Calculated properties

## Ga (Cmcm), (110) surface, 10.5 Å film
SCAN results
density of states within about 0.4 eV of the Fermi level: 0.382 states/eV per atom

## HfWRuC (P-6m2)
HSE06 results
density of states within about 0.4 eV of the Fermi level: 0.402 states/eV per atom

## PdNiZn5 (P4/mmm)
PBEsol results
density of states within about 0.4 eV of the Fermi level: 0.359 states/eV per atom

## ordered Ag2Zn0.5Cd0.5GeSe3Te (No. 6)
PBEsol results
density of states within about 0.4 eV of the Fermi level: 0.299 states/eV per atom
energy of mixing from Ag2ZnGeSe3Te and Ag2CdGeSe3Te in the Amm2 structure: 1.275 meV/atom

## MnSn4 (No. 69), neutral O at an interstitial site (O_i), periodic cell with 30 atoms
PBEsol results
density of states within about 0.4 eV of the Fermi level: 0.631 states/eV per atom
spin polarisation near the Fermi level: -0.03 %
net spin moment of the cell: 0.102 μB

## Sc8C4N (R-3m)
r2SCAN results
remark: doubtful: the average over energy may be far from the value at the Fermi level itself, and can even change the other way
density of states within about 0.4 eV of the Fermi level: 0.506 states/eV per atom

## Ca3Mg7Zn2 (No. 166)
r2SCAN+SOC results
density of states within about 0.4 eV of the Fermi level: 0.549 states/eV per atom

## Ni6Zn2C (No. 123)
HSEsol results
density of states within about 0.4 eV of the Fermi level: 0.242 states/eV per atom

## Nb5Sn (No. 12)
vdW-DF2 results
density of states within about 0.4 eV of the Fermi level: 0.942 states/eV per atom

## Sr3Al2SnO9 (No. 164), neutral Sr-site vacancy (V_Sr) (site 2 of 2), periodic cell with 45 atoms
r2SCAN results
density of states within about 0.4 eV of the Fermi level: 0.688 states/eV per atom

## TiTa2V3C3 (No. 156), Mn-for-vanadium substitution (Mn_V) (site 1 of 3), 1/12 substitution
PBEsol results
density of states within about 0.4 eV of the Fermi level: 0.643 states/eV per atom
spin polarisation near the Fermi level: -3.08 %
net spin moment of the cell: 1.2 μB
largest spin moment on one atom: 1.012 μB

## Nb4ZnSnC2 (No. 187), Cd-for-Zn substitution (Cd_Zn), 1/4 substitution
LDA results
density of states within about 0.4 eV of the Fermi level: 0.491 states/eV per atom

## ordered PtS0.4Se1.2Te0.4 (No. 8), neutral Te-site vacancy (V_Te) (site 1 of 2), periodic cell with 30 atoms
rVV10 results
density of states within about 0.4 eV of the Fermi level: 0.366 states/eV per atom

## Cu2Cr3SbS8 (No. 166), neutral Cu-site vacancy (V_Cu), periodic cell with 28 atoms
HSE06 results
density of states within about 0.4 eV of the Fermi level: 0.227 states/eV per atom
spin polarisation near the Fermi level: 53.14 %
net spin moment of the cell: 17.07 μB
largest spin moment on one atom: 2.962 μB

## Nb14VPt (No. 123), Ti-for-Nb substitution (Ti_Nb) (site 1 of 5), 1/28 substitution
r2SCAN+SOC results
density of states within about 0.4 eV of the Fermi level: 1.073 states/eV per atom

## IrPt2S6 (No. 12), neutral Pt-site vacancy (V_Pt), periodic cell with 27 atoms
rVV10 results
density of states within about 0.4 eV of the Fermi level: 0.454 states/eV per atom

## SrNbO3 (I4/mcm)
r2SCAN results
density of states within about 0.4 eV of the Fermi level: 0.278 states/eV per atom

## SnGe11 (No. 21), neutral interstitial Ge (Ge_i), periodic cell with 24 atoms
GFN1-xTB (tight binding) results
density of states within about 0.4 eV of the Fermi level: 0.271 states/eV per atom

## La5Ir2Sn (No. 69)
HISS results
density of states within about 0.4 eV of the Fermi level: 0.765 states/eV per atom

## Mn11Si5 (Pm-3m), neutral Si-on-Mn antisite (next to 3 Mn and 5 Si), 32-atom cell
AM05 results
remark: doubtful
density of states within about 0.4 eV of the Fermi level: 0.858 states/eV per atom
spin polarisation near the Fermi level: 48.97 %
net spin moment of the cell: 6.344 μB
largest spin moment on one atom: 2.252 μB

## Co7Ni2Cu (No. 156), Mn-for-Co substitution (Mn_Co) (site 5 of 7), 14.3% Mn doping
OFR2 results
density of states within about 0.4 eV of the Fermi level: 0.976 states/eV per atom
spin polarisation near the Fermi level: -35.91 %
net spin moment of the cell: 10.75 μB
largest spin moment on one atom: 1.697 μB

## infinite-layer SrCuO2
PBEsol results
density of states within about 0.4 eV of the Fermi level: 0.213 states/eV per atom

## CaNi4Sn2 (No. 140)
HSE03 results
density of states within about 0.4 eV of the Fermi level: 0.433 states/eV per atom

## Co7Ge3Si (No. 156), Ni-for-Co substitution (Ni_Co) (next to 6 Co, 2 Ge and 3 Si), 1/21 substitution
PBEsol results
density of states within about 0.4 eV of the Fermi level: 1.126 states/eV per atom
spin polarisation near the Fermi level: -25.00 %
largest spin moment on one atom: 0.988 μB

## La2ZnO2 (I4/mmm), neutral Zn vacancy, 25-atom cell
r2SCAN results
density of states within about 0.4 eV of the Fermi level: 0.523 states/eV per atom

## AlB2-type molybdenum diboride
LDA results
density of states within about 0.4 eV of the Fermi level: 0.483 states/eV per atom

## MnPdP (No. 189), neutral H at an interstitial site (H_i), periodic cell with 27 atoms
r2SCAN results
density of states within about 0.4 eV of the Fermi level: 0.551 states/eV per atom
spin polarisation near the Fermi level: -10.73 %
net spin moment of the cell: 25.93 μB
largest spin moment on one atom: 3.198 μB

## Co2NiB (I-4)
HISS results
density of states within about 0.4 eV of the Fermi level: 0.172 states/eV per atom
spin polarisation near the Fermi level: 13.24 %
largest spin moment on one atom: 2.139 μB

## Pd3S (Cmcm), Sb substituting for Pd (9-fold site), 1 in 24
BEEF-vdW results
density of states within about 0.4 eV of the Fermi level: 0.556 states/eV per atom

## Ca2PtSi (No. 160), Al-for-Pt substitution (Al_Pt), 1/7 substitution
r2SCAN results
density of states within about 0.4 eV of the Fermi level: 0.597 states/eV per atom

## VPd6Cu5 (No. 65)
HSE06 results
density of states within about 0.4 eV of the Fermi level: 0.376 states/eV per atom

## TaAu5 (No. 123)
LDA results
density of states within about 0.4 eV of the Fermi level: 0.455 states/eV per atom